Calculated properties

formula, space group, system, method, remark, result
Mn2SnS6, C2/m, -, PBEsol+SOC, -, net moment 0.67 μB/atom
Ti2HfSiO8, No. 35, "neutral Hf on the Ti site (site 1 of 2), 48-atom cell", HISS, -, computed widest gap near the Fermi level 4.280 eV; computed gap between filled and empty levels 4.280 eV
WTa5, No. 123, -, DFT-r2SCAN, -, density of states within about 0.2 eV of the Fermi level 1.069 states/eV per atom
NiCrCaAs2, No. 119, "Cr-site Cu, 1 in 5", DFT-r2SCAN, doubtful, lattice constant a 3.898 Å; lattice constant c 11.89 Å; mean distance from the doped site to its 4 nearest neighbours 2.405 Å; change in volume per atom -1.201 %
(010)-oriented magnesium sesquicarbide surface, No. 12, 11.6 Å film, DFT (LDA), -, ionization energy 4.45 eV
(11-20)-oriented SnPbTe2 surface, No. 166, 4.5 Å film, DFT (LDA), doubtful: it includes the strain energy of another functional's geometry, surface energy 0.32 J/m2
ScTiIrCo, F-43m, "W substituting for Ti, 1 in 8", DFT-r2SCAN, -, density of states within about 0.4 eV of the Fermi level 0.437 states/eV per atom; spin polarisation near the Fermi level 57.57 %; net spin moment of the cell 9.812 μB; largest spin moment on one atom 1.575 μB
Al4CdSb2As2Se, No. 6, -, PBEsol+D3, -, onset of strong absorption (10 per μm) 2.174 eV; reflectance at 589 nm 36.31 %; refractive index at 589 nm 3.990; extinction coefficient at 589 nm 0.399; refractive index at 193 nm 1.024; extinction coefficient at 193 nm 2.271